Computed values

With r2SCAN + SOC, we obtain for holes in Ca4Sb2Te (I-42d) a Seebeck coefficient at 600 K (doping 1e+18 per cm³) of 495 μV/K, a Seebeck coefficient at 600 K (doping 1e+19 per cm³) of 303 μV/K, a Seebeck coefficient at 600 K (doping 1e+20 per cm³) of 144 μV/K and a Seebeck coefficient at 600 K (doping 1e+21 per cm³) of 41 μV/K.
Calculations on holes in MgCdTe2 (Cm) with HSE06 + SOC yield a Seebeck coefficient at 600 K (doping 1e+18 per cm³) of 599 μV/K, a Seebeck coefficient at 600 K (doping 1e+19 per cm³) of 402 μV/K, a Seebeck coefficient at 600 K (doping 1e+20 per cm³) of 213 μV/K and a Seebeck coefficient at 600 K (doping 1e+21 per cm³) of 70 μV/K.
With r2SCAN + SOC, we obtain for hole-type charge carriers in La11Y5O24 (C2, No. 5) a Seebeck coefficient at 600 K (doping 1e+18 per cm³) of 697 μV/K, a Seebeck coefficient at 600 K (doping 1e+19 per cm³) of 499 μV/K, a Seebeck coefficient at 600 K (doping 1e+20 per cm³) of 305 μV/K and a Seebeck coefficient at 600 K (doping 1e+21 per cm³) of 130 μV/K.
With HSE06 + SOC, we obtain for n-type carriers in Na4SnO3 (Cc, No. 9) a Seebeck coefficient at 600 K (doping 1e+18 per cm³) of -640 μV/K, a Seebeck coefficient at 600 K (doping 1e+19 per cm³) of -442 μV/K, a Seebeck coefficient at 600 K (doping 1e+20 per cm³) of -244 μV/K and a Seebeck coefficient at 600 K (doping 1e+21 per cm³) of -78 μV/K.